According to r2SCAN+rVV10, CsCl-type thallium iodide in Pm-3m, #221 has a mass density of 7.50 g/cm³, a signed distance to the hull of all other phases (positive above) of 9 meV per atom and an atomization energy per atom of 2.62 eV/atom. Experimentally, it has a density of 7.37 g/cm³ (high-temperature cubic, powder, 293 K, X-ray density, X-ray diffraction) and a cohesive energy of 98.9 kcal/mol (CsCl type).
At the r2SCAN meta-GGA level, LiAgZn2F6 in Immm shows a magnetic moment per atom of 0.00 μB/atom.
At the r2SCAN+rVV10 level, Li2HfCl4F2 in I4/mmm, #139 shows a bulk modulus of 24 GPa.
At the r2SCAN+rVV10 level, post-perovskite NaIrO3 shows a mass density of 7.97 g/cm³, a signed distance to the hull of all other phases (positive above) of -11 meV per atom, an atomization energy per atom of 4.67 eV/atom and a Fermi-level density of states of 0.46 per eV per atom.
According to r2SCAN meta-GGA, MgMn3Sn2 in P4mm, #99 has a mass density of 5.85 g/cm³, a signed distance to the hull of all other phases (positive above) of 35 meV per atom, an atomization energy per atom of 3.06 eV/atom and a Fermi-level density of states of 0.31 per eV per atom.
At the r2SCAN+rVV10 level, Rb2CuPdCl6 in P2_1, #4 shows an enthalpy of formation of -1.39 eV/atom.
According to QSGW, KAuF4 (potassium tetrafluoroaurate) in I4/mcm, #140 has a calculated bandgap of 8.64 eV.
According to r2SCAN meta-GGA, HfOS (hafnium oxysulfide) in P4/nmm, #129 has a mass density of 9.30 g/cm³, a signed distance to the hull of all other phases (positive above) of 56 meV per atom and an atomization energy per atom of 6.80 eV/atom.
At the r2SCAN meta-GGA level, La3MnFeS7 in P6_3, #173 shows a mean atomic volume of 22.9 Å³ per atom.
At the r2SCAN meta-GGA level, cubic CaCoO3 shows a mass density of 4.75 g/cm³, an atomization energy per atom of 4.98 eV/atom and a Fermi-level density of states of 0.528 per eV per atom.
At the r2SCAN meta-GGA level, SrMnSi in P4/nmm shows a maximum local magnetic moment of 3.89 μ_B, a saturation magnetic polarisation Js of 0.00 T, an absolute DOS spin polarization at EF of 0.0 % and an energy gain of the FM state over the most stable alternative spin configuration of -278 meV per magnetic atom.
At the r2SCAN+rVV10 level, RbTi2OTe2 in P4/mmm (no spin) shows a mass density of 5.29 g/cm³, an atomization energy per atom of 4.77 eV/atom and a Fermi-level density of states of 0.273 per eV per atom.